Computed values

compound, symmetry, system, theory, remark, result
HfO2, Pca21, "F on O's site next to Ti on Hf's site, charge +2, spin 1/2, on the O site with 3 Hf at a mean 2.10 Å, about C1 symmetry, nucleus: O with 1 Ti at 1.88 Å and 2 Hf at 2.26 to 2.51 Å, 2.23 Å from the atom with the most spin", HSE, the electron may be partly the host's own, ¹⁷O isotropic hyperfine coupling constant -51.1 MHz; A_dip(¹⁷O) (A∥ = A_iso + 2A_dip) -61.9 MHz; ¹⁷O quadrupolar coupling constant CQ -5.45 MHz; asymmetry parameter η 0.55; N↑ − N↓ in the atom's Voronoi cell 0.387 electrons; s-projected spin magnetization within the atom's PAW sphere 0.009 electrons
zircon-type hafnium silicate, -, "Al atom occupying a Si lattice site complexed with a B atom occupying a Si lattice site, charge -1, spin 1/2, about Cs symmetry, nucleus: Hf with 8 O at 2.07 to 2.31 Å, 2.31 Å from the atom with the most spin", PBEsol on HSE06 geometries, the isotropic part lacks core polarization, Hf-177 isotropic HFCC -9.26 MHz; ¹⁷⁷Hf anisotropic hyperfine parameter b (A∥ = a + 2b) -0.41 MHz
the reaction Co(iPr-dad)2(g) + 8 SiH2I2(g) → CoSi2(s) + 2 CH3CCH(g) + 3 C2H4(g) + 6 SiI2(g) + 4 HCN(g) + 10 H2(g) + 4 HI(g), -, "iPr-dad: 1,4-diisopropyl-1,4-diazabutadiene", rev-vdW-DF2, "this method missed its lab check, putting depositions too far uphill", reaction energy from total electronic energies 21.91 eV; ΔG at 200 °C with each gas at 1 bar 5.83 eV; ΔG at 300 °C with each gas at 1 bar 2.94 eV; ΔG at 400 °C with each gas at 1 bar 0.04 eV
single adatom of W on the Mo(110) substrate capped with one pseudomorphic Ru layer, -, -, transition-state theory on PBEsol, "not checked against measurements; probably depends on the cell's size; the added element's arrangement is assumed; the prefactor is assumed, and may be tenfold off", "rate constant k_hop(25 °C) per path, easiest direction 6.4 s⁻¹; rate constant k_hop(100 °C) per path, easiest direction 2100 s⁻¹; rate constant k_hop(250 °C) per path, easiest direction 1.6e+06 s⁻¹; rate constant k_hop(400 °C) per path, easiest direction 6.9e+07 s⁻¹"